Relaxed structures from a DFT study of Si on Zn's site in Zn4SeS3 (P-43m)

They can include metastable forms and reference structures, such as a clean host or a free molecule. Learned potentials proposed many of the starting structures, and made any amorphous part.

A periodic cell (S36Se12SiZn47, charge -2), relaxed in r2SCAN:
96
Lattice="5.4591 10.9182 5.4591 5.4591 5.4591 -10.9182 -5.4591 10.9182 -5.4591" pbc="T T T"
Zn 1.237 18.153 -15.045
S 2.704 21.797 -13.625
Zn 1.182 14.61 -12.108
Zn 4.196 17.923 -12.071
Se 0.037 16.397 -10.987
Se 0.012 10.9 -10.91
S -2.736 13.635 -10.893
S 2.736 19.193 -10.852
S 2.761 13.557 -10.813
Zn -1.345 14.988 -9.562
Zn 1.502 17.803 -9.57
Zn 4 9.546 -9.544
Zn 4.106 14.954 -9.477
Zn 4.037 20.413 -9.496
Zn 1.391 12.274 -9.445
S 0.054 8.183 -8.221
S 5.328 8.371 -8.181
S 2.715 10.931 -8.153
S -0.003 13.646 -8.189
S 5.487 13.6 -8.186
S 2.746 16.344 -8.192
S -0.007 19.061 -8.234
S 5.496 19.092 -8.192
S 2.67 21.79 -8.178
S 5.282 24.384 -8.172
Zn 4.088 6.914 -6.996
Zn -1.449 12.338 -6.867
Zn 1.436 14.943 -6.854
Zn 6.887 14.913 -6.867
Zn 4.083 17.752 -6.888
Zn 1.361 20.371 -6.901
Zn 6.863 20.436 -6.89
Zn 1.431 9.524 -6.848
Zn 4.168 12.211 -6.784
Zn 3.936 23.114 -6.81
Se 5.621 10.771 -5.597
S -2.721 13.79 -5.591
S 2.768 8.192 -5.489
S 2.751 13.587 -5.484
S 8.211 13.611 -5.466
Se 5.486 16.349 -5.484
Se 0.03 16.358 -5.489
S 2.746 19.088 -5.485
S 8.186 19.105 -5.518
Se -5.415 10.934 -5.444
Se -0.034 10.927 -5.444
Zn -1.18 9.153 -4.29
Zn 4.167 9.582 -4.159
Zn 1.504 6.83 -4.126
Zn 6.798 12.225 -4.149
Zn 4.091 14.914 -4.111
Zn 9.54 14.95 -4.086
Zn 1.408 17.759 -4.091
Zn 6.902 17.766 -4.102
Zn 4.074 20.404 -4.077
Zn 1.409 12.327 -4.029
Zn -1.434 15.05 -4.024
S -3.077 9.669 -3.091
S -2.725 5.485 -2.755
S 2.785 5.455 -2.792
S 2.766 10.904 -2.764
S 5.484 13.615 -2.754
S 2.765 16.324 -2.816
S 8.194 16.346 -2.758
S 2.739 21.821 -2.751
S 0.138 8.1 -2.737
Si -2.719 11.679 -2.729
S 0.067 13.713 -2.734
S 0.026 19.082 -2.744
Zn 1.375 4.134 -1.488
Zn -1.443 17.709 -1.47
Zn 4.142 17.665 -1.545
Zn 4.087 6.84 -1.424
Zn -1.38 6.872 -1.418
Zn 1.474 9.515 -1.416
Zn 4.074 12.303 -1.427
Zn 6.886 14.937 -1.436
Zn 1.431 15.014 -1.405
Zn 1.397 20.428 -1.413
S 2.768 18.933 -0.21
Se -0.005 5.477 -0.023
S 2.758 8.156 -0.022
Se 0.088 10.865 0.042
Se 5.463 10.893 -0.016
S 2.747 13.639 -0.014
Se 5.501 16.346 -0.028
Se -0.011 16.361 -0.011
Zn 1.475 6.786 1.432
Zn 4.08 9.472 1.383
Zn 1.453 12.292 1.421
Zn 6.838 12.3 1.403
Zn 4.057 14.979 1.378
Zn 1.377 17.772 1.352
S 2.767 10.873 2.731
S 5.443 13.643 2.711
Zn 4.079 12.268 4.064

A periodic cell (S36Se12SiZn47, charge -1, atomic moments summing to 0.5 μB), relaxed in r2SCAN with forces of up to 0.11 eV/Å left:
96
Lattice="5.4591 10.9182 5.4591 5.4591 5.4591 -10.9182 -5.4591 10.9182 -5.4591" pbc="T T T"
Zn 1.376 14.877 -12.273
S 2.753 13.606 -10.887
Se 0.006 16.369 -10.922
S 2.718 19.119 -10.863
Zn 3.999 9.547 -9.546
Zn 1.406 12.306 -9.51
Zn -1.4 14.971 -9.533
Zn 4.078 14.998 -9.539
Zn 1.4 17.77 -9.502
Zn 4.064 20.446 -9.511
S 2.712 10.936 -8.168
S 0.021 13.652 -8.215
S 5.464 13.663 -8.193
S 2.726 16.365 -8.188
S 5.463 19.099 -8.2
S 2.719 21.835 -8.188
S 5.44 24.536 -8.196
S 5.295 8.279 -8.104
Zn 1.391 9.514 -6.863
Zn 6.894 9.493 -6.888
Zn -1.368 12.291 -6.921
Zn 4.085 12.317 -6.857
Zn 1.382 14.982 -6.854
Zn 6.872 14.986 -6.861
Zn 4.055 17.771 -6.879
Zn 1.38 20.433 -6.873
Zn 6.85 20.425 -6.872
Zn 4.042 23.227 -6.866
Zn 4.011 6.833 -6.835
S -2.638 13.739 -5.645
Se -0.002 10.913 -5.458
Se 5.483 10.922 -5.459
S 2.73 13.642 -5.477
Se 5.458 16.381 -5.467
S 2.722 19.105 -5.484
S 8.178 19.098 -5.477
Se 5.459 21.834 -5.466
S 2.71 8.19 -5.445
Se -5.34 11.03 -5.35
S 8.195 13.667 -5.45
Se -0.003 16.376 -5.433
Zn 1.411 6.84 -4.065
Zn -1.359 9.421 -4.092
Zn 4.066 9.52 -4.077
Zn 1.418 12.313 -4.064
Zn 6.865 12.33 -4.061
Zn 4.049 14.974 -4.082
Zn 9.59 15.026 -4.118
Zn 1.399 17.789 -4.061
Zn 6.868 17.775 -4.057
Zn 4.046 20.43 -4.084
Zn -1.438 14.939 -4.021
Si -3.499 12.815 -3.517
S 2.756 5.479 -2.754
S 0.031 8.144 -2.721
S 5.445 8.181 -2.731
S 2.73 10.904 -2.738
S 5.441 13.647 -2.74
S 0.065 13.664 -2.742
S 2.736 16.379 -2.745
S 8.185 16.358 -2.739
S 0.013 19.128 -2.729
S 5.456 19.112 -2.746
S 2.726 21.818 -2.747
S -2.641 10.662 -2.642
Zn 1.377 4.092 -1.468
Zn -1.507 12.403 -1.514
Zn -1.394 6.841 -1.4
Zn 4.067 6.855 -1.375
Zn 1.375 9.53 -1.396
Zn 4.044 12.31 -1.414
Zn 1.419 14.99 -1.397
Zn 6.844 14.971 -1.418
Zn -1.393 17.814 -1.399
Zn 4.06 17.771 -1.424
Zn 1.35 20.491 -1.344
Se 0.01 5.454 0.005
S 2.726 8.202 -0.003
Se 5.455 10.924 -0.005
Se -0.037 10.96 -0.044
S 2.73 13.64 -0.001
S 8.181 13.65 -0.01
Se -0.004 16.38 -0.01
Se 5.453 16.37 -0.009
S 2.724 19.078 -0.029
Zn 1.405 6.873 1.401
Zn 4.06 9.526 1.403
Zn 1.39 12.284 1.383
Zn 6.867 12.318 1.403
Zn 4.053 14.964 1.391
Zn 1.404 17.77 1.398
S 2.738 5.505 2.736
S 2.738 10.925 2.731
S 5.447 13.636 2.716
S 2.729 16.367 2.726
Zn 4.117 12.257 4.112

A periodic cell (S36Se12SiZn47, charge +1, atomic moments summing to 0.6 μB), relaxed in r2SCAN:
96
Lattice="5.4591 10.9182 5.4591 5.4591 5.4591 -10.9182 -5.4591 10.9182 -5.4591" pbc="T T T"
Zn 1.362 14.911 -12.281
Se 0.003 10.909 -10.913
S 2.741 13.634 -10.909
Se -0.005 16.367 -10.922
S 2.715 19.082 -10.933
Zn 4.002 9.555 -9.558
Zn 1.404 12.312 -9.512
Zn -1.415 14.965 -9.53
Zn 4.068 14.974 -9.509
Zn 1.397 17.764 -9.51
Zn 4.047 20.417 -9.533
S 5.399 8.177 -8.198
S 2.728 10.925 -8.176
S -0.002 13.65 -8.198
S 5.478 13.656 -8.177
S 2.721 16.365 -8.191
S 5.446 19.093 -8.198
S 2.729 21.822 -8.2
S 5.459 24.534 -8.192
Zn 1.389 9.506 -6.875
Zn 6.87 9.525 -6.855
Zn -1.369 12.275 -6.918
Zn 4.075 12.326 -6.851
Zn 1.391 14.976 -6.857
Zn 4.041 17.769 -6.864
Zn 1.392 20.425 -6.875
Zn 6.836 20.425 -6.875
Zn 4.049 23.203 -6.857
Zn 4 6.815 -6.827
Zn 6.872 14.992 -6.845
Se 0.006 5.449 -5.456
S 2.72 8.19 -5.462
Se -0.003 10.908 -5.465
Se 5.472 10.919 -5.461
S -2.738 13.637 -5.518
S 2.721 13.64 -5.465
Se 5.44 16.369 -5.464
S 2.712 19.095 -5.463
S 8.169 19.101 -5.46
S 8.235 13.686 -5.445
Se -0.001 16.379 -5.446
Se -5.318 11.06 -5.32
Zn 1.405 6.853 -4.056
Zn -1.361 9.45 -4.098
Zn 4.062 9.516 -4.069
Zn 1.409 12.305 -4.063
Zn 6.885 12.326 -4.064
Zn 4.045 14.966 -4.067
Zn 6.827 17.764 -4.065
Zn 4.05 20.417 -4.08
Zn -1.392 14.987 -4.044
Zn 9.548 14.989 -4.011
Zn 1.397 17.786 -4.034
Si -3.939 12.433 -3.94
S 2.741 5.466 -2.731
S 0.01 8.175 -2.717
S 5.453 8.18 -2.739
S -2.736 10.847 -2.737
S 2.729 10.906 -2.738
S -0.014 13.622 -2.744
S 5.457 13.636 -2.748
S -2.726 16.379 -2.725
S 2.718 16.363 -2.731
S 8.17 16.368 -2.74
S 0.014 19.143 -2.684
S 5.445 19.098 -2.733
S 2.719 21.827 -2.749
Zn 1.359 4.096 -1.458
Zn -1.413 6.845 -1.412
Zn 4.066 6.866 -1.386
Zn 1.412 9.515 -1.391
Zn -1.382 12.31 -1.382
Zn 4.056 12.31 -1.419
Zn 1.387 14.958 -1.412
Zn 6.839 14.958 -1.41
Zn 4.062 17.744 -1.411
Zn -1.383 17.779 -1.383
Zn 1.449 20.447 -1.371
Se 0 5.464 0.001
S 2.742 8.197 0.019
Se 0.014 10.914 0.012
Se 5.455 10.91 -0.02
S 2.721 13.633 -0.014
S 8.185 13.638 -0.015
Se -0.005 16.352 -0.006
S 2.727 19.075 0
Zn 1.408 6.866 1.407
Zn 4.075 9.532 1.412
Zn 1.418 12.315 1.418
Zn 6.853 12.304 1.367
Zn 4.044 14.965 1.376
Zn 1.393 17.736 1.393
S 5.458 13.641 2.709
S 2.726 16.355 2.726
S 2.77 10.932 2.769
Zn 4.074 12.366 4.074

A periodic cell (S18Se6SiZn23, charge +2), relaxed in HSE06:
48
Lattice="-5.4591 -5.4591 5.4591 -5.4591 5.4591 5.4591 -5.4591 0 -10.9182" pbc="T T T"
Zn -6.896 -1.421 -9.461
Zn -6.883 1.313 -6.829
Se -10.907 0.025 -5.454
S -8.174 2.72 -5.484
Se -10.856 -5.399 -5.394
Se -5.473 -0.019 -5.424
S -8.286 -2.842 -5.337
Si -9.527 -4.086 -4.07
Zn -9.509 1.406 -4.052
Zn -6.83 -1.388 -3.962
S -10.794 -2.837 -2.83
S -8.18 0.02 -2.724
S -2.708 0.013 -2.703
S -10.941 2.72 -2.715
Zn -6.817 -3.975 -1.366
Zn -14.922 -1.419 -1.436
Zn -9.423 -1.39 -1.375
Zn -4.047 -1.379 -1.385
Zn -12.295 1.31 -1.436
Zn -6.845 1.422 -1.384
Zn -9.585 4.031 -1.363
S -8.189 -2.742 0.029
Se -10.887 -0.018 -0.022
Se -5.465 0.003 -0.002
S -8.183 2.77 -0.022
Zn -12.279 -1.428 1.332
Zn -9.523 -4.057 1.442
Zn -6.852 -1.385 1.407
Zn -9.478 1.408 1.382
Zn -4.104 1.404 1.418
Zn -6.859 4.089 1.401
S -13.738 0.114 2.63
S -5.448 -2.76 2.707
S -10.937 -2.702 2.727
S -8.182 0.007 2.726
S -10.881 2.724 2.729
S -2.755 -0.022 2.754
S -5.463 2.771 2.753
Zn -6.891 -3.992 4.036
Zn -9.518 -1.379 4.045
Zn -4.15 -1.396 4.037
Zn -6.862 1.411 4.045
Se -10.935 0.005 5.431
S -8.22 -2.746 5.466
S -8.154 2.755 5.454
Zn -6.881 -1.39 6.763
Zn -9.509 1.4 6.804
S -8.175 -0.024 8.152

A periodic cell (S18Se6SiZn23, charge +1, net moment 1 μB), relaxed in HSE06 with forces of up to 0.12 eV/Å left:
48
Lattice="-5.4591 -5.4591 5.4591 -5.4591 5.4591 5.4591 -5.4591 0 -10.9182" pbc="T T T"
Zn -6.839 -1.374 -9.475
Zn -6.898 1.348 -6.838
S -8.217 -2.746 -5.515
Se -5.454 -0.011 -5.451
S -8.191 2.709 -5.461
Se -10.787 -5.313 -5.328
Zn -9.521 1.376 -4.065
Zn -6.858 -1.405 -4.05
Si -9.406 -3.962 -3.95
S -10.974 -2.745 -2.761
S -8.193 -0.013 -2.736
S -2.688 -0.006 -2.69
S -10.914 2.712 -2.735
S -5.453 2.704 -2.733
Zn -6.852 -4.056 -1.403
Zn -14.933 -1.372 -1.379
Zn -9.511 -1.406 -1.405
Zn -4.066 -1.396 -1.398
Zn -12.3 1.352 -1.448
Zn -6.856 1.387 -1.395
Zn -9.543 4.001 -1.363
S -8.211 -2.756 -0.018
Se -10.915 -0.007 -0.01
Se -5.46 -0.006 0.008
S -8.177 2.721 0.011
Zn -9.493 -4.086 1.425
Zn -12.273 -1.459 1.365
Zn -6.885 -1.402 1.376
Zn -9.506 1.388 1.404
Zn -4.098 1.429 1.407
Zn -6.845 4.067 1.404
S -5.474 -2.735 2.698
S -13.649 -0.07 2.719
S -8.182 -0.005 2.733
S -2.754 0.008 2.712
S -10.921 2.72 2.716
S -5.449 2.779 2.781
Zn -9.527 -1.399 4.041
Zn -4.118 -1.379 3.999
Zn -6.85 -4.014 4.069
Zn -6.864 1.413 4.056
Se -10.918 -0.001 5.444
Se -5.47 -0.003 5.447
S -8.212 -2.736 5.45
S -8.145 2.782 5.464
Zn -6.918 -1.374 6.805
Zn -9.518 1.432 6.813
S -8.212 0.013 8.16

A periodic cell (S18Se6SiZn23), relaxed in HSE06 with forces of up to 0.14 eV/Å left:
48
Lattice="-5.4591 -5.4591 5.4591 -5.4591 5.4591 5.4591 -5.4591 0 -10.9182" pbc="T T T"
Zn -6.79 -1.335 -9.523
Zn -6.921 1.359 -6.852
S -8.177 -2.646 -5.676
Se -5.453 -0.022 -5.491
S -8.22 2.694 -5.462
Se -10.717 -5.256 -5.264
Zn -6.883 -1.423 -4.119
Zn -9.537 1.359 -4.079
Si -9.256 -3.805 -3.801
S -8.219 -0.049 -2.757
S -10.914 2.701 -2.765
S -5.502 -2.751 -2.745
S -11.134 -2.656 -2.72
S -2.673 -0.017 -2.692
S -5.42 2.634 -2.746
Zn -12.314 1.372 -1.47
Zn -9.589 -1.427 -1.432
Zn -4.079 -1.408 -1.419
Zn -6.879 1.353 -1.42
Zn -14.974 -1.335 -1.329
Zn -9.531 3.931 -1.346
S -8.226 -2.77 -0.059
Se -10.956 -0.015 -0.008
Se -5.469 -0.014 -0.002
S -8.174 2.655 0.049
Zn -6.919 -1.413 1.344
Zn -9.472 -4.13 1.387
Zn -12.264 -1.527 1.371
Zn -9.553 1.362 1.415
Zn -4.099 1.435 1.39
Zn -6.841 4.05 1.395
S -5.515 -2.738 2.675
S -8.202 -0.016 2.727
S -2.751 0.019 2.666
S -13.578 -0.275 2.793
S -5.447 2.773 2.776
Zn -4.129 -1.357 3.935
Zn -9.553 -1.416 4.027
Zn -12.359 1.325 4.013
Zn -6.798 -4.062 4.117
Zn -6.869 1.406 4.051
S -8.229 -2.746 5.42
Se -10.912 0 5.448
Se -5.488 -0.02 5.435
S -8.152 2.783 5.453
Zn -6.982 -1.355 6.801
Zn -9.529 1.446 6.816
S -8.255 0.029 8.167

A periodic cell (S18Se6SiZn23, charge -1, net moment 1 μB), relaxed in HSE06:
48
Lattice="-5.4591 -5.4591 5.4591 -5.4591 5.4591 5.4591 -5.4591 0 -10.9182" pbc="T T T"
Zn -6.898 1.345 -6.872
S -8.142 -2.641 -5.653
Se -5.481 -0.039 -5.461
S -8.234 2.694 -5.512
Se -10.791 -5.336 -5.338
Zn -4.053 1.341 -4.074
Zn -9.536 1.399 -4.082
Zn -6.915 -1.457 -4.038
Si -8.988 -3.604 -3.562
S -10.957 2.694 -2.773
S -5.434 2.673 -2.751
S -11.078 -2.66 -2.701
S -8.208 0.018 -2.741
S -2.711 -0.02 -2.738
Zn -6.995 -3.998 -1.532
Zn -12.334 1.343 -1.458
Zn -9.522 -1.437 -1.444
Zn -4.033 -1.411 -1.406
Zn -6.87 1.398 -1.414
Zn -9.579 3.941 -1.362
S -8.225 -2.729 0.025
Se -10.933 -0.029 -0.011
Se -5.477 -0.026 -0.021
S -8.191 2.672 0.032
Zn -12.303 -1.513 1.341
Zn -6.882 -1.415 1.397
Zn -9.538 1.356 1.406
Zn -4.077 1.404 1.364
Zn -6.847 4.061 1.369
S -5.5 -2.758 2.708
S -8.206 -0.024 2.735
S -2.741 -0.002 2.658
S -10.883 2.731 2.722
S -5.465 2.722 2.712
S -13.576 -0.29 2.818
Zn -4.105 -1.375 3.958
Zn -6.872 1.4 4.044
Zn -6.8 -4.15 4.113
Zn -9.568 -1.402 4.057
Zn -4.156 4.112 4.105
S -8.211 -2.754 5.407
Se -10.981 0.039 5.394
Se -5.477 -0.016 5.433
S -8.186 2.716 5.462
Zn -6.947 -1.387 6.807
Zn -9.562 1.387 6.822
Zn -6.797 4.114 6.768
S -8.256 -0.011 8.163

A periodic cell (S18Se6SiZn23, charge -2), relaxed in HSE06 with forces of up to 0.13 eV/Å left:
48
Lattice="-5.4591 -5.4591 5.4591 -5.4591 5.4591 5.4591 -5.4591 0 -10.9182" pbc="T T T"
Zn -6.847 -1.371 -9.475
Zn -6.77 1.448 -7.097
S -8.224 2.588 -5.664
S -8.246 -2.329 -5.528
Se -5.419 0.156 -5.494
Se -10.898 -5.368 -5.36
Zn -9.606 -3.625 -4.072
Zn -12.355 -1.3 -4.004
Zn -6.92 -1.071 -3.989
Zn -9.505 1.479 -3.991
S -10.96 -2.444 -2.656
S -5.387 -2.342 -2.666
S -2.613 0.092 -2.662
S -5.267 2.595 -2.692
S -8.27 4.188 -2.745
S -8.305 0.124 -2.624
S -11.119 2.617 -2.647
Zn -6.942 1.483 -1.423
Zn -6.827 -3.657 -1.295
Zn -15.018 -1.326 -1.331
Zn -4.019 -1.142 -1.29
Zn -12.595 1.492 -1.283
Zn -9.795 3.803 -1.123
S -8.26 -2.476 0.045
Se -5.516 0.159 0.079
S -8.25 2.647 0.196
Se -11.538 0.348 0.617
Zn -12.112 -1.953 1.188
Zn -9.277 -4.021 1.338
Zn -6.924 -1.312 1.433
Zn -4.081 1.555 1.398
Zn -6.887 4.111 1.407
Zn -9.632 1.508 1.648
Si -13.234 0.756 2.323
S -2.757 0.091 2.621
S -5.474 -2.597 2.77
S -8.231 0.087 2.82
S -5.495 2.818 2.77
Zn -4.146 -1.133 4.011
Zn -6.799 -3.956 4.143
Zn -9.578 -1.318 4.081
Zn -6.925 1.527 4.102
S -8.208 -2.611 5.465
Se -10.983 0.092 5.461
Se -5.541 0.156 5.499
S -8.248 2.837 5.506
Zn -9.603 1.48 6.883
S -8.304 0.075 8.225

A periodic cell (S18Se6SiZn23, charge -4), relaxed in HSE06:
48
Lattice="-5.4591 -5.4591 5.4591 -5.4591 5.4591 5.4591 -5.4591 0 -10.9182" pbc="T T T"
Zn -6.822 1.52 -7.021
Zn -9.573 -1.207 -6.754
S -8.074 2.839 -5.606
Se -5.464 0.164 -5.466
S -8.249 -2.527 -5.412
Se -10.909 0.239 -5.34
Zn -12.295 -1.242 -3.974
Zn -6.942 -1.135 -3.991
Zn -9.575 -3.942 -3.937
Zn -9.37 1.846 -3.873
S -10.943 -2.555 -2.737
S -5.519 -2.536 -2.694
S -8.204 0.228 -2.719
S -11.358 2.692 -2.713
S -2.74 0.132 -2.645
S -8.43 3.724 -2.503
Zn -7.052 1.855 -1.565
Zn -4.185 -1.213 -1.375
Zn -6.974 -3.948 -1.336
Zn -15.003 -1.333 -1.331
Zn -12.44 1.357 -1.141
Zn -9.983 3.674 -0.948
Se -10.504 0.143 -0.395
S -8.153 -2.55 0.043
Se -5.578 0.238 -0.032
S -8.215 2.698 0.424
Zn -11.936 -1.106 1.02
Zn -9.378 -3.924 1.349
Zn -1.536 -1.298 1.404
Zn -6.905 -1.249 1.398
Zn -4.137 1.52 1.395
Zn -9.743 1.353 1.536
Zn -6.887 4.175 1.523
Si -13.279 0.251 2.365
S -10.76 -2.602 2.635
S -2.83 0.118 2.713
S -5.486 -2.562 2.805
S -5.491 2.809 2.816
S -8.227 0.075 2.852
Zn -6.876 -3.924 4.125
Zn -9.563 -1.329 4.117
Zn -6.916 1.489 4.14
Se -5.533 -5.385 5.488
S -8.2 -2.597 5.53
S -8.331 2.844 5.451
Se -10.938 0.083 5.555
Zn -9.576 1.511 6.945
S -8.291 0.089 8.259

A periodic cell (S18Se6SiZn23, charge -3, net moment 1 μB), relaxed in HSE06:
48
Lattice="-5.4591 -5.4591 5.4591 -5.4591 5.4591 5.4591 -5.4591 0 -10.9182" pbc="T T T"
Zn -6.804 1.51 -7.042
S -8.154 2.755 -5.624
S -8.242 -2.46 -5.451
Se -5.463 0.166 -5.46
Se -10.944 0.212 -5.375
Zn -9.625 -3.827 -4.051
Zn -12.318 -1.252 -3.979
Zn -6.956 -1.108 -3.964
Zn -9.446 1.686 -3.937
S -10.945 -2.517 -2.721
S -5.47 -2.468 -2.685
S -2.703 0.116 -2.669
S -8.269 0.207 -2.654
S -11.24 2.679 -2.663
S -8.314 3.884 -2.632
Zn -6.991 1.693 -1.484
Zn -6.856 -3.835 -1.278
Zn -4.115 -1.191 -1.349
Zn -12.474 1.385 -1.157
Zn -9.906 3.752 -1.026
Se -10.736 0.059 -0.169
S -8.177 -2.516 0.046
Se -5.549 0.203 0.006
S -8.262 2.691 0.305
Zn -12.052 -1.411 1.134
Zn -9.349 -3.943 1.342
Zn -6.916 -1.259 1.422
Zn -1.472 -1.321 1.434
Zn -4.109 1.531 1.39
Zn -6.905 4.146 1.462
Zn -9.737 1.388 1.559
Si -13.368 0.484 2.46
S -10.756 -2.693 2.701
S -2.796 0.115 2.685
S -5.485 -2.566 2.797
S -8.234 0.096 2.843
S -5.503 2.811 2.777
Zn -6.862 -3.933 4.115
Zn -9.55 -1.323 4.11
Zn -4.116 -1.179 4.109
Zn -6.921 1.513 4.124
Se -5.515 -5.389 5.489
S -8.191 -2.601 5.51
Se -10.936 0.08 5.537
S -8.292 2.848 5.484
Zn -9.583 1.513 6.935
S -8.29 0.101 8.252
Zn -9.558 -1.329 9.557

A periodic cell (S18Se6SiZn23, charge +2), relaxed in DD-RSH-CAM with forces of up to 0.15 eV/Å left:
48
Lattice="-5.4591 -5.4591 5.4591 -5.4591 5.4591 5.4591 -5.4591 0 -10.9182" pbc="T T T"
Zn -6.889 -1.413 -9.466
S -8.213 -0.022 -8.162
Zn -6.876 1.321 -6.836
Se -10.904 0.024 -5.45
S -8.171 2.724 -5.486
Se -10.84 -5.383 -5.378
Se -5.475 -0.019 -5.426
S -8.297 -2.853 -5.326
Si -9.527 -4.085 -4.07
Zn -9.509 1.413 -4.052
Zn -6.837 -1.394 -3.969
S -10.784 -2.849 -2.842
S -8.183 0.019 -2.727
S -2.705 0.012 -2.699
S -10.943 2.724 -2.713
Zn -6.824 -3.979 -1.374
Zn -14.927 -1.411 -1.429
Zn -9.43 -1.396 -1.381
Zn -4.05 -1.382 -1.387
Zn -12.302 1.318 -1.43
Zn -6.846 1.419 -1.386
Zn -9.58 4.041 -1.371
S -8.194 -2.747 0.029
Se -10.89 -0.018 -0.025
Se -5.465 0.001 -0.001
S -8.183 2.774 -0.027
Zn -12.286 -1.419 1.338
Zn -9.527 -4.06 1.445
Zn -6.851 -1.391 1.407
Zn -9.476 1.406 1.377
Zn -4.105 1.403 1.423
Zn -6.859 4.088 1.4
S -13.75 0.126 2.618
S -5.443 -2.764 2.708
S -10.941 -2.699 2.727
S -8.182 0.005 2.725
S -10.883 2.72 2.723
S -5.464 2.774 2.757
Zn -6.883 -3.997 4.043
Zn -9.516 -1.382 4.047
Zn -4.143 -1.402 4.044
Zn -6.86 1.408 4.047
Se -10.938 0.004 5.426
S -8.218 -2.749 5.471
S -8.151 2.758 5.454
Zn -6.874 -1.396 6.771
Zn -9.507 1.397 6.8
S -8.173 -0.024 8.153

A periodic cell (S18Se6SiZn23, charge +1, net moment 1 μB), relaxed in DD-RSH-CAM with forces of up to 0.12 eV/Å left:
48
Lattice="-5.4591 -5.4591 5.4591 -5.4591 5.4591 5.4591 -5.4591 0 -10.9182" pbc="T T T"
Zn -6.832 -1.364 -9.485
Zn -6.897 1.352 -6.834
S -8.233 -2.754 -5.513
Se -5.463 -0.024 -5.454
S -8.197 2.718 -5.462
Se -10.738 -5.284 -5.28
Zn -9.52 1.379 -4.062
Zn -6.865 -1.419 -4.049
Si -9.372 -3.917 -3.918
S -10.971 -2.758 -2.778
S -8.198 -0.022 -2.739
S -2.684 0.003 -2.683
S -10.914 2.723 -2.74
S -5.449 2.7 -2.727
Zn -12.3 1.357 -1.452
Zn -6.87 -4.06 -1.422
Zn -14.941 -1.361 -1.371
Zn -9.514 -1.421 -1.412
Zn -4.066 -1.39 -1.396
Zn -6.863 1.383 -1.4
Zn -9.539 3.994 -1.358
S -8.21 -2.76 -0.017
Se -10.921 -0.018 -0.022
Se -5.468 0.002 0.009
S -8.165 2.72 0.02
Zn -9.497 -4.093 1.423
Zn -12.271 -1.467 1.366
Zn -6.888 -1.401 1.374
Zn -9.514 1.385 1.395
Zn -4.099 1.426 1.417
Zn -6.841 4.078 1.406
S -5.48 -2.747 2.692
S -13.678 -0.069 2.689
S -8.184 0.003 2.728
S -2.746 0.006 2.72
S -10.917 2.718 2.722
S -5.452 2.783 2.781
Zn -9.527 -1.394 4.039
Zn -4.125 -1.384 3.99
Zn -6.832 -4.025 4.09
Zn -6.858 1.407 4.057
S -8.222 -2.745 5.447
Se -10.923 0.01 5.431
Se -5.464 -0.008 5.454
S -8.14 2.781 5.458
Zn -6.926 -1.379 6.798
Zn -9.511 1.43 6.808
S -8.21 0.011 8.163

A periodic cell (S18Se6SiZn23), relaxed in DD-RSH-CAM:
48
Lattice="-5.4591 -5.4591 5.4591 -5.4591 5.4591 5.4591 -5.4591 0 -10.9182" pbc="T T T"
Zn -6.78 -1.323 -9.516
Zn -6.917 1.351 -6.853
S -8.196 -2.661 -5.67
Se -5.45 -0.029 -5.481
S -8.223 2.687 -5.467
Se -10.687 -5.224 -5.232
Zn -6.894 -1.433 -4.118
Zn -9.536 1.351 -4.079
Si -9.223 -3.778 -3.771
S -8.216 -0.049 -2.752
S -10.918 2.695 -2.768
S -11.128 -2.676 -2.742
S -5.497 -2.748 -2.749
S -2.667 -0.024 -2.681
S -5.424 2.633 -2.745
Zn -12.32 1.366 -1.471
Zn -9.59 -1.437 -1.443
Zn -4.082 -1.409 -1.414
Zn -6.883 1.357 -1.418
Zn -14.966 -1.322 -1.32
Zn -9.536 3.924 -1.346
S -8.233 -2.774 -0.062
Se -10.953 -0.019 -0.013
Se -5.478 -0.015 0.003
S -8.171 2.661 0.055
Zn -6.927 -1.42 1.342
Zn -9.466 -4.132 1.397
Zn -12.265 -1.534 1.364
Zn -9.552 1.36 1.415
Zn -4.107 1.442 1.393
Zn -6.834 4.053 1.396
S -5.521 -2.74 2.673
S -8.2 -0.017 2.727
S -2.756 0.024 2.663
S -13.59 -0.278 2.779
S -5.442 2.784 2.792
Zn -4.133 -1.359 3.927
Zn -9.553 -1.42 4.022
Zn -12.369 1.328 3.997
Zn -6.871 1.408 4.047
Zn -6.791 -4.064 4.127
S -8.231 -2.748 5.417
Se -10.916 0.002 5.432
Se -5.493 -0.023 5.428
S -8.136 2.794 5.455
Zn -6.987 -1.356 6.797
Zn -9.531 1.455 6.803
S -8.262 0.035 8.156

A periodic cell (S18Se6SiZn23, charge -1, net moment 1 μB), relaxed in DD-RSH-CAM:
48
Lattice="-5.4591 -5.4591 5.4591 -5.4591 5.4591 5.4591 -5.4591 0 -10.9182" pbc="T T T"
Zn -6.899 1.339 -6.882
S -8.153 -2.655 -5.635
Se -5.482 -0.033 -5.458
S -8.227 2.691 -5.516
Se -10.776 -5.325 -5.325
Zn -4.045 1.333 -4.061
Zn -9.538 1.4 -4.087
Zn -6.917 -1.458 -4.03
Si -8.987 -3.603 -3.56
S -10.96 2.687 -2.767
S -5.439 2.668 -2.751
S -11.061 -2.674 -2.713
S -8.21 0.027 -2.744
S -2.696 -0.025 -2.718
Zn -6.997 -3.996 -1.537
Zn -12.348 1.337 -1.463
Zn -9.513 -1.44 -1.448
Zn -4.039 -1.41 -1.403
Zn -6.871 1.398 -1.411
Zn -9.585 3.94 -1.361
S -8.228 -2.739 0.028
Se -10.939 -0.023 -0.022
Se -5.475 -0.021 -0.011
S -8.194 2.67 0.034
Zn -12.302 -1.511 1.337
Zn -6.885 -1.416 1.394
Zn -9.536 1.348 1.406
Zn -4.081 1.414 1.373
Zn -6.85 4.066 1.361
S -5.501 -2.759 2.701
S -8.196 -0.022 2.739
S -2.751 -0.009 2.655
S -10.877 2.727 2.717
S -5.472 2.739 2.718
S -13.592 -0.282 2.804
Zn -9.573 -1.398 4.047
Zn -4.107 -1.385 3.96
Zn -6.868 1.404 4.045
Zn -6.793 -4.14 4.122
Zn -4.15 4.114 4.11
S -8.226 -2.749 5.401
Se -10.977 0.045 5.392
Se -5.479 -0.023 5.432
S -8.174 2.732 5.457
Zn -6.946 -1.398 6.803
Zn -9.556 1.397 6.814
Zn -6.789 4.116 6.776
S -8.263 -0.02 8.148
